Calculated properties

Q: What does r²SCAN give for tetragonal YPd$_{2}$Si$_{2}$(100) surface in I4/mmm, No. 139 (8.2 Å thick)?
A: The surface formation energy is 1.7 J/m².

Q: What does r²SCAN give for rhombohedral Ga$_{3}$B$_{2}$NP$_{4}$(11$\bar{2}$0) surface in R3m, No. 160 (3.4 Å thick)?
A: The surface formation energy is 0.6 J/m².

Task: estimate the rMS-RPBEl result for the (110) surface of MgGeN2 in I-42d (6.6 Å film) (remark: doubtful: it includes the strain energy of another functional's geometry).
Answer: surface formation energy 1.7 J/m²

Task: estimate the HSE result for the (101) surface of Ti3FeRh2 in P4/mmm (11.2 Å film) (remark: doubtful: it includes the strain energy of another functional's geometry).
Answer: surface formation energy 2.6 J/m²

Task: estimate the SOGGA result for tetragonal Rh$_{5}$Cu(101) surface in P4/mmm, No. 123 (10.4 Å thick) (remark: doubtful: it includes the strain energy of another functional's geometry).
Answer: surface formation energy 2.8 J/m²

Q: What does GGA-PBEsol give for the (010) surface of MnFe4Ni in Amm2 (5.7 Å film)?
A: The surface formation energy is 2.7 J/m².

Task: estimate the GGA-PBEsol result for monoclinic BeZnS$_{2}$(010) surface in Cm, No. 8 (3.6 Å thick).
Answer: surface formation energy 0.5 J/m²

Q: What does GGA-PBEsol give for tetragonal ZrNbN(100) surface in P4/nmm, No. 129 (8.2 Å thick)?
A: The surface formation energy is 2.5 J/m².

Q: What does HSE give for monoclinic AuSn$_{3}$Sb(010) surface in P2$_{1}$/c, No. 14 (4.5 Å thick) (remark: doubtful: it includes the strain energy of another functional's geometry)?
A: The surface formation energy is 0.3 J/m².

Task: estimate the EAM (force field) result for tetragonal Fe$_{3}$Co$_{3}$Ni(110) surface in I4mm, No. 107 (8.7 Å thick).
Answer: surface formation energy 1.8 J/m²

Task: estimate the r²SCAN result for the (001) surface of TiAl2 in I41/amd (6.0 Å film).
Answer: surface formation energy 1.7 J/m²

Task: estimate the LDA result for tetragonal Pb$_{3}$SnSe$_{4}$(100) surface in I4/mmm, No. 139 (6.1 Å thick) (remark: doubtful: it includes the strain energy of another functional's geometry).
Answer: surface formation energy 0.2 J/m²

Q: What does HSE give for monoclinic Hf$_{2}$CuGe(110) surface in P2$_{1}$/m, No. 11 (9.0 Å thick) (remark: doubtful: it includes the strain energy of another functional's geometry)?
A: The surface formation energy is 2.2 J/m².

Task: estimate the MACE-MPA-0 (machine-learned potential) result for rhombohedral Ti$_{2}$Ni$_{3}$Cu$_{3}$(10$\bar{1}$0) surface in R32, No. 155 (9.8 Å thick).
Answer: surface formation energy 1.8 J/m²

Q: What does r2SCAN+rVV10 give for the (110) surface of SrO2 in Immm (9.1 Å film)?
A: The surface formation energy is 0.6 J/m².

Task: estimate the vdW-DF2 result for trigonal FeCo$_{3}$Pd$_{2}$(11$\bar{2}$0) surface in P3m1, No. 156 (7.8 Å thick) (remark: doubtful: it includes the strain energy of another functional's geometry).
Answer: surface formation energy 1.2 J/m²